Simulation summary

Crystal, Symmetry, System, Theory, Result
Be2MnCo, Fm-3m, "(110) surface plane, t_film = 7.4 Å", optB88-vdW, density of electronic states g(E) within roughly 0.2 eV on either side of the Fermi level 0.629 states/eV per atom; electron spin polarization in an energy window around EF -14.62 %; largest on-site spin moment 2.870 μB
BaPtZnGa, R3m, "(11-20) surface plane, t_film = 4.4 Å", DFT (LDA), density of electronic states g(E) within roughly 0.2 eV on either side of the Fermi level 0.686 states/eV per atom
beta-Sn, I41/amd, "(100) surface plane, t_film = 14.8 Å", DFT-PBE, density of electronic states g(E) within roughly 0.2 eV on either side of the Fermi level 0.535 states/eV per atom
HfTi2N3, P-3m1, "(10-10) surface plane, t_film = 10.6 Å", r2SCAN+SOC, density of electronic states g(E) within roughly 0.2 eV on either side of the Fermi level 0.426 states/eV per atom
W3GeSi5, Imm2, "(010) surface, 9.8 Å film", DFT-PBE, density of electronic states g(E) within roughly 0.2 eV on either side of the Fermi level 0.518 states/eV per atom
WC-type MoP, -, "(11-20) surface plane, t_film = 4.8 Å", DFT-PBEsol, density of electronic states g(E) within roughly 0.2 eV on either side of the Fermi level 0.414 states/eV per atom
PdNiSi2, Pmn21, "(100) surface plane, t_film = 10.2 Å", RPBE, density of electronic states g(E) within roughly 0.2 eV on either side of the Fermi level 0.368 states/eV per atom
Mn2CoPd, P4/mmm, -, DFT-r2SCAN, density of electronic states g(E) within roughly 0.2 eV on either side of the Fermi level 0.340 states/eV per atom; mean Fermi speed 5.108 10⁵ m/s; electron spin polarization in an energy window around EF 37.71 %; largest on-site spin moment 3.673 μB
Fe3Ni2, C2/m, "(100) surface plane, t_film = 5.8 Å", DFT-PBE, density of electronic states g(E) within roughly 0.2 eV on either side of the Fermi level 1.112 states/eV per atom; electron spin polarization in an energy window around EF -66.29 %; largest on-site spin moment 2.729 μB
Ti3HfCN3, R3m, "(11-20) surface plane, t_film = 7.7 Å", DFT-r2SCAN, density of electronic states g(E) within roughly 0.2 eV on either side of the Fermi level 0.373 states/eV per atom
δ-WN, P-6m2, "(11-20) surface plane, t_film = 9.9 Å", DFT-PBEsol, density of electronic states g(E) within roughly 0.2 eV on either side of the Fermi level 0.454 states/eV per atom
CrAs, -, "(010)-oriented film, thickness of about 7 Å, with substitution of the outermost As by P", DFT-r2SCAN, density of electronic states g(E) within roughly 0.2 eV on either side of the Fermi level 0.382 states/eV per atom; electron spin polarization in an energy window around EF 78.01 %; largest on-site spin moment 3.330 μB